Simulation summary

r2SCAN predicts that BiScO3 (space group R-3) has a clamped-ion permittivity ε∞ computed with the r2SCAN functional of 4.37.
a fit to the RPA's screening (on r2SCAN's bands) gives Zn2SiS4 (space group I-4, #82) an inverse screening length μ of 1.29 Å⁻¹.
r2SCAN gives AgZn6Al17O32 (space group P-4m2) a modulus of rigidity (G) of 99 GPa and an E-modulus of 255 GPa.
the study of adsorption in the RPA (on RPBE's orbitals and r2SCAN+rVV10's structures) gives the (010) surface of cesium rubidium platinum telluride Cs5RbPtTe2 (space group Amm2, #38) (sites: 1) a ΔE_H* (RPA) of -0.05 eV.
r2SCAN gives luzonite Ga3AlAs4 (space group P-43m) a cell volume per atom of 22.8 Å³/atom.
HSE06, as a correction to r2SCAN+rVV10 gives the NbTaCs8As2S6 (1-10) surface (space group P1, #1) an ionization potential from the HSE06 hybrid functional of 3.06 eV and an E_vac − E_CBM (HSE06, most stable face) of 0.47 eV.
r2SCAN predicts that NbHf17ScBe18Te18 (space group Pmm2, #25) has an E_f of -0.60 eV atom⁻¹.
r2SCAN gives Fe4B3 (space group Immm) a cell volume per atom of 8.8 Å³/atom.
HSE06 predicts that the aluminum chromium oxide Al2Cr4O9 (space group P-3c1, #165) has an E_f of -2.61 eV atom⁻¹.
r2SCAN predicts that Sb4Si3O12 (space group I-43d, #220) has an E_f of -2.16 eV atom⁻¹.
HSE06 gives the vanadium indium phosphide VIn15P16 (space group I-43m, #217) a calculated electronic band gap of 1.75 eV.
r2SCAN predicts that the (100) surface of calcium yttrium oxide CaY2O4 (space group Fd-3m, #227) (remark: may be polar) has an E_surf of 1.60 J m-2.